DFT results

## TiAl [P4/mmm, No. 123], vacancy-mediated Ti self-diffusion jump, d = 2.81 Å, Δ(x, y, z) = (1, 0, 0) in fractional coordinates
r²SCAN + a wind-force scattering model results
remark: this method missed its lab check; the scattering model may not suit this case; rough, as the atom's moment jumps along the path; rough, as its electronic state may switch along the path; not relaxed in its magnetic state; its sign is often wrong in transition metals
electron-wind coefficient K, the wind's effective charge times the resistivity (negative if pushed along the electron flow) (current along the jump): -57 μΩ cm

## gas-phase fragmentation of the PHBr⁻ anion to PBr⁻ and atomic hydrogen
ωB97M-V//ωB97X-D3(BJ) results
remark: not checked against measurements
dissociation energy at 0 K: 3.37 eV

## EtSH adsorbed on bare β-Ga2O3(010), coverage 0.73 per nm², reacted: split into C2H5S (on Ga) and H (on O), 1 S-H bond opened
RPBE-D3//r²SCAN+rVV10 results
remark: not checked against measurements; the surface is metastable, as it has a lower form; other products may be lower
reactive adsorption energy from the gas (negative if exothermic): -2.56 eV

## Al3Y [P63/mmc, No. 194], vacancy-mediated Al self-diffusion jump, d = 2.74 Å, Δ(x, y, z) = (-0.43, -0.43, 0) in fractional coordinates
DFT (PBEsol) results
remark: not checked against measurements
energy barrier: 0.52 eV

## gas-phase reaction BBr2 → BBr + Br
ωB97M(2)//PBE0-D3(BJ) results
remark: not checked against measurements
bond dissociation enthalpy at 298 K: 271.0 kJ/mol

## the gas-phase dissociative ionization e⁻ + TeOCl2 → TeCl2 + O⁺ + 2 e⁻
CCSD(T)//ωB97X-D3(BJ) results
remark: not checked against measurements
thermochemical threshold energy at 0 K: 17.27 eV

## alpha-quartz SiO2, mercury on the silicon site, total magnetic moment 1 μB for q = +1 and 0 μB for q = 0
DD-r²SCAN results
remark: it has rearranged away from the named sites; the same atoms are lower as another defect; such values missed their lab check
emission width at 0 K (electron capture at charge +1): 0.60 eV
emission width at 0 K (hole capture at charge 0): 0.58 eV

## amorphous Si3N4 with 4.3 NH2 and 4.3 NH per nm², reaction [C4H10N]H* + HfCp(NMe2)3 → [C4H10N]Hf(C5H5)(NMe2)2* + HNMe2 (HfCp(NMe2)3 = (cyclopentadienyl)tris(dimethylamido)hafnium) at a full inhibitor layer of butylamine (bound by BuNH2 → C4H11N*; 1.7 per nm²), 1.16 nm² cell, gas at 10 Pa
transition-state theory on ωB97M-V//r²SCAN+rVV10 results
remark: not checked against measurements; a product has no bond to the surface, and might desorb; an unconfirmed saddle; its edge-sharing tetrahedra may be unusually reactive; one patch of a glass that a learned potential made; other bonds change too; the slab has a lower form; with estimated vibrations
log10 of the reverse rate constant in s⁻¹ (250 °C): 7.8